First-principles data

aminated m-HfO2(001) slab carrying bridge-bonded NH2 (3.8 nm⁻²) and bridge-bonded OH (3.8 nm⁻²), reaction Mo(CO)6 → Mo(CO)5* + CO, surface cell area 1.06 nm², p = 10 Pa
functional: transition-state theory on ωB97M-V//r2SCAN+rVV10
remark: r2SCAN+rVV10 missed its lab check on sticking probabilities; the slab has a lower form
log10(net TOF / s⁻¹) at 150 °C, without competing reactions: -8.0
log10(net TOF / s⁻¹) at 250 °C, without competing reactions: -6.4
log10(net TOF / s⁻¹) at 350 °C, without competing reactions: -5.4
log10(net TOF / s⁻¹) at 450 °C, without competing reactions: -4.6

clean (100) surface of TiN, reaction MoOCl4 → MoOCl3* + Cl* at a full inhibitor layer of 3-hexyne (bound by hexyne → C6H9* + ½ H2; 2.8 per nm²), less one molecule per cell,, supercell area of 1.78 nm²
functional: r2SCAN+rVV10
remark: its electronic state is in doubt
Bader charge on the reacting Ti atom in the transition state: 1.78 e
Bader charge on the reacting Mo atom in the transition state: 1.50 e
Bader charge on the reacting Cl atom in the transition state: -0.68 e